| Compound | Case | Theory | Remark | Initial-state O 1s core-level binding energy shift relative to the O average in the defect-free film [eV] | Initial-state O 1s core-level binding energy shift relative to the same atom in the defect-free structure [eV] |
|---|---|---|---|---|---|
| amorphous Ga-Zn-O with Ga:Zn = 2:1 | O atom (bonded to 1 Ga and 2 Zn; 2.84 Å from the defect) at interstitial H (charge -1; as H on metal; nearest metals Zn at 1.6 Å, Zn at 1.7 Å, Zn at 2.8 Å, Ga at 3.0 Å and Zn at 3.1 Å) | r²SCAN | not checked against measurements; a learned potential made the glass; usually not the lowest form at this charge; without the cell's charged background, about 0.2 eV higher per unit of positive charge; with the core hole its sign may differ | -0.90 | -0.21 |
| amorphous indium gallium zinc oxide with an atomic ratio of In:Ga:Zn = 3:1:1 | O atom (bonded to 3 In and 1 Zn; 3.12 Å from the defect) (the lower in shift of 2 such) at an O vacancy holding one H (charge -1; as H on metal; the missing O was bonded to 2 In and 2 Zn; nearest metals Zn at 1.8 Å, Zn at 1.9 Å, In at 2.1 Å, In at 2.6 Å and Zn at 3.7 Å) | r²SCAN | not checked against measurements; a learned potential made the glass; it may ionize in a larger cell; metals trap two of the electrons, and in HSE06 such forms are almost never as stable as charge +1; without the cell's charged background, about 0.2 eV higher per unit of positive charge; with the core hole its sign may differ | -0.25 | -0.28 |
| amorphous In-Zn-O with In:Zn = 2:1 | O atom (bonded to 4 In; 3.46 Å from the defect) (the lower in shift of 2 such) at an O vacancy (charge 0; the missing O was bonded to 2 In and 1 Zn; nearest metals In at 1.5 Å, In at 1.9 Å, Zn at 2.1 Å, Zn at 3.6 Å and In at 3.6 Å) | r²SCAN | not checked against measurements; a learned potential made the glass; includes a lasting rearrangement of the glass; with the core hole its sign may differ | 0.25 | -0.09 |
| amorphous indium gallium zinc oxide with an atomic ratio of In:Ga:Zn = 2:1:2 | O atom (bonded to 2 In and 1 Zn; 3.64 Å from the defect) at an O vacancy holding one H (charge +1; as H on metal; the missing O was bonded to 2 In and 1 Ga; nearest metals In at 2.0 Å, Ga at 2.0 Å, In at 2.1 Å, Ga at 3.2 Å and Zn at 3.6 Å) | r²SCAN | not checked against measurements; a learned potential made the glass; includes a lasting rearrangement of the glass; without the cell's charged background, about 0.2 eV higher per unit of positive charge; with the core hole its sign may differ | -0.05 | -0.33 |
| amorphous Ga-Zn-O with Ga:Zn = 1:1 | O atom (bonded to 1 Ga and 2 Zn; 2.80 Å from the defect) at interstitial H (charge -1; as H on metal; nearest metals Ga at 1.6 Å, Zn at 2.2 Å, Ga at 2.5 Å, Zn at 2.9 Å and Zn at 3.0 Å) | r²SCAN | not checked against measurements; a learned potential made the glass; usually not the lowest form at this charge; without the cell's charged background, about 0.2 eV higher per unit of positive charge; with the core hole its sign may differ | 0.02 | 0.03 |
| amorphous indium gallium zinc oxide with an atomic ratio of In:Ga:Zn = 1:1:4 | O atom (bonded to 1 Ga and 3 Zn; 3.05 Å from the defect) at an O vacancy holding one H (charge +1; as H on metal; the missing O was bonded to 1 In and 3 Zn; nearest metals Zn at 1.8 Å, Zn at 1.8 Å, Zn at 2.0 Å, In at 2.4 Å and Ga at 3.6 Å) | r²SCAN | not checked against measurements; a learned potential made the glass; without the cell's charged background, about 0.2 eV higher per unit of positive charge; with the core hole its sign may differ | 0.38 | 0.06 |
| amorphous In-Zn-O with In:Zn = 1:5 | O atom (bonded to 4 Zn; 2.74 Å from the defect) at interstitial H (charge -1; as H on metal; nearest metals Zn at 1.6 Å, Zn at 1.9 Å, Zn at 2.1 Å, Zn at 3.0 Å and Zn at 3.1 Å) | r²SCAN | not checked against measurements; a learned potential made the glass; usually not the lowest form at this charge; without the cell's charged background, about 0.2 eV higher per unit of positive charge; with the core hole its sign may differ | -0.28 | 0.24 |
| amorphous InGaZnO₄ | O atom (bonded to 2 In and 2 Ga; 2.86 Å from the defect) (the higher in shift of 2 such) at an O vacancy with one H 3.5 Å away (charge -1; as H on metal; the missing O was bonded to 3 In and 1 Zn; the metals nearest to the vacant site are Zn at 1.5 Å, Zn at 1.7 Å, Zn at 1.8 Å, Zn at 2.4 Å and Zn at 3.2 Å) | r²SCAN | not checked against measurements; a learned potential made the glass; metals trap two of the electrons, and in HSE06 such forms are almost never as stable as charge +1; includes a lasting rearrangement of the glass; without the cell's charged background, about 0.2 eV higher per unit of positive charge; with the core hole its sign may differ | 0.36 | 0.24 |
| amorphous In-Zn-O with In:Zn = 5:1 | O atom (bonded to 2 In and 2 Zn; 2.77 Å from the defect) at an O vacancy with one H 2.3 Å away (charge -1; as H on metal; the missing O was bonded to 1 In and 2 Zn; the metals nearest to the vacant site are Zn at 1.5 Å, Zn at 1.6 Å, In at 1.8 Å, In at 3.0 Å and In at 3.7 Å) | r²SCAN | not checked against measurements; a learned potential made the glass; it may ionize in a larger cell; metals trap two of the electrons, and in HSE06 such forms are almost never as stable as charge +1; without the cell's charged background, about 0.2 eV higher per unit of positive charge; with the core hole its sign may differ | -0.24 | 0.02 |
| amorphous In-Ga-O with In:Ga = 2:1 | O atom (bonded to 2 In and 2 Ga; 2.67 Å from the defect) at an O vacancy (charge 0; the missing O was bonded to 2 In and 1 Ga; nearest metals Ga at 1.6 Å, In at 2.0 Å, In at 2.6 Å, In at 3.1 Å and In at 3.4 Å) | r²SCAN | not checked against measurements; a learned potential made the glass; with the core hole its sign may differ | 0.52 | 0.00 |
| amorphous indium gallium zinc oxide with an atomic ratio of In:Ga:Zn = 2:3:1 | O atom (bonded to 1 In and 2 Ga; 3.91 Å from the defect) at an O vacancy with one H 5.5 Å away (charge +1; as H on metal; the missing O was bonded to 1 In and 2 Ga; the metals nearest to the vacant site are Ga at 1.8 Å, Ga at 2.1 Å, In at 2.3 Å, Ga at 2.8 Å and Ga at 3.3 Å) | r²SCAN | not checked against measurements; a learned potential made the glass; without the cell's charged background, about 0.2 eV higher per unit of positive charge; with the core hole its sign may differ | 0.07 | 0.10 |
| amorphous Ga-Zn oxide (Ga:Zn = 5:1) | O atom (bonded to 3 Ga; 2.80 Å from the defect) at an O vacancy holding two H (charge 0; as two H on metals; the missing O was bonded to 3 Ga; nearest metals Ga at 1.8 Å, Ga at 2.1 Å, Ga at 2.2 Å, Ga at 3.1 Å and Zn at 3.4 Å) | r²SCAN | not checked against measurements; a learned potential made the glass; with the core hole its sign may differ | 0.23 | 0.24 |
| amorphous In-Ga-O with In:Ga = 3:1 | O atom (bonded to 4 In; 2.81 Å from the defect) at interstitial H (charge -1; as H on metal; nearest metals In at 1.8 Å, In at 2.1 Å, In at 2.8 Å, In at 2.9 Å and In at 3.5 Å) | r²SCAN | not checked against measurements; a learned potential made the glass; usually not the lowest form at this charge; without the cell's charged background, about 0.2 eV higher per unit of positive charge; with the core hole its sign may differ | 0.03 | -0.03 |
| amorphous In-Zn-O with In:Zn = 1:3 | O atom (bonded to 3 In and 1 Zn; 1.92 Å from the defect) at interstitial H (charge +1; as a hydroxyl; nearest metals Zn at 2.3 Å, In at 2.5 Å, In at 2.5 Å, In at 2.7 Å and In at 2.8 Å) | r²SCAN | not checked against measurements; a learned potential made the glass; without the cell's charged background, about 0.2 eV higher per unit of positive charge; with the core hole its sign may differ | 0.21 | 0.28 |
| amorphous In-Ga oxide (In:Ga = 1:2) | O atom (bonded to 3 Ga; 2.75 Å from the defect) at an O vacancy holding one H (charge -1; as H on metal; the missing O was bonded to 2 In and 1 Ga; nearest metals Ga at 1.6 Å, In at 2.4 Å, In at 2.5 Å, Ga at 3.2 Å and Ga at 3.4 Å) | r²SCAN | not checked against measurements; a learned potential made the glass; metals trap two of the electrons, and in HSE06 such forms are almost never as stable as charge +1; includes a lasting rearrangement of the glass; without the cell's charged background, about 0.2 eV higher per unit of positive charge; with the core hole its sign may differ | 0.73 | 0.08 |
| amorphous indium gallium zinc oxide with an atomic ratio of In:Ga:Zn = 2:1:3 | O atom (bonded to 2 In and 2 Zn; 3.80 Å from the defect) at interstitial H (charge -1; as H on metal; nearest metals Zn at 1.6 Å, Zn at 1.7 Å, Ga at 2.5 Å, Zn at 2.5 Å and Ga at 3.0 Å) | r²SCAN | not checked against measurements; a learned potential made the glass; usually not the lowest form at this charge; without the cell's charged background, about 0.2 eV higher per unit of positive charge; with the core hole its sign may differ | -0.15 | 0.06 |